formula	system	method	remark	¹⁷O quadrupole coupling constant (C_Q) [MHz]	electric-field-gradient (EFG) asymmetry η
amorphous InGaZnO4 of low density (5.53 g/cm³)	O atom (bonded to 2 In and 2 Zn; 2.51 Å from the defect) at an O vacancy holding two H (charge +2; as one H on metal and a hydroxyl; the missing O was bonded to 2 In and 2 Zn; nearest metals In at 1.9 Å, In at 2.1 Å, Zn at 2.4 Å, Zn at 3.1 Å and Ga at 3.6 Å)	DFT (r2SCAN)	such values missed their lab check; a learned potential made the glass	-2.40	0.71